When an arsenic-for-oxygen substitution (As_O) in t-hafnium dioxide (Δμ_i = 0 for all elements, relative to the elemental phases) is calculated with HSE (remark: an unsure finite-size correction; not checked against measurements), the formation energy with Fermi level in mid gap is 7.67 eV, the most stable charge with Fermi level in mid gap is 7 e and the formation energy with Fermi level at valence band top (charge +7) is -14.43 eV.
We ran rev-vdW-DF2 with HSE06 band edges on a zinc-for-tantalum substitution (Zn_Ta) in B-tantalum(V) oxide (Δμ_i = 0 for all elements, relative to the elemental phases) (remark: not checked against measurements) and found that its formation energy with Fermi level in mid gap is 7.43 eV and its most stable charge with Fermi level in mid gap is -3 e.
When Ge on Si's site in α-Si3N4 (P31c) (on the 6c site with 4 N neighbours at a mean 1.74 Å, with the pure elements as reservoirs) is calculated with HSE (remark: not checked against measurements), the formation energy with Fermi level in mid gap is 2.58 eV, the most stable charge with Fermi level in mid gap is 0.00 e, the formation energy with Fermi level at valence band top (charge 0) is 2.58 eV and the formation energy with Fermi level at valence band top (charge -2) is 12.62 eV.
We ran HSE on a niobium-for-aluminum substitution (Nb_Al) in AlN (aluminium nitride) (Δμ_i = 0 for all elements, relative to the elemental phases) (remark: a hybrid suits this metal reservoir poorly; not checked against measurements) and found that its formation energy with Fermi level in mid gap is 3.10 eV, its most stable charge with Fermi level in mid gap is 1 e, its formation energy with Fermi level at valence band top (charge +2) is -2.45 eV, its formation energy with Fermi level at valence band top (charge +1) is 0.30 eV, its formation energy with Fermi level at valence band top (charge 0) is 3.83 eV and its formation energy with Fermi level at valence band top (charge -1) is 8.97 eV.
We ran rev-vdW-DF2 with HSE06 band edges on a hydrogen-for-oxygen substitution (H_O) in cubic yttrium(III) oxide (Ia-3, No. 206) (Δμ_i = 0 for all elements, relative to the elemental phases) (remark: not checked against measurements) and found that its formation energy with Fermi level in mid gap is 4.18 eV and its most stable charge with Fermi level in mid gap is 1 e.
When an interstitial ruthenium atom (Ruᵢ) in AlSb (aluminium antimonide) (Δμ_i = 0 for all elements, relative to the elemental phases) is calculated with HSE (remark: a lower state may be missing; a hybrid suits this metal reservoir poorly; not checked against measurements), the formation energy with Fermi level in mid gap is 1.40 eV, the most stable charge with Fermi level in mid gap is 0.00 e, the formation energy with Fermi level at valence band top (charge +1) is 1.14 eV, the formation energy with Fermi level at valence band top (charge 0) is 1.40 eV and the formation energy with Fermi level at valence band top (charge -2) is 4.46 eV.
We ran r2SCAN with HSE06 band edges on Gd on Al's site in CuAu-ordered GaAlAs2 (P-4m2) (an ordered alloy, with the pure elements as reservoirs) (remark: the guest's 4f shell is frozen; not checked against measurements) and found that its formation energy with Fermi level in mid gap is -0.01 eV and its most stable charge with Fermi level in mid gap is 0.00 e.
When a chromium-for-gallium substitution (Cr_Ga) in GaP (gallium(III) phosphide) (Δμ_i = 0 for all elements, relative to the elemental phases) is calculated with r2SCAN with HSE06 band edges (remark: not checked against measurements), the formation energy with Fermi level in mid gap is 1.40 eV and the most stable charge with Fermi level in mid gap is 0.00 e.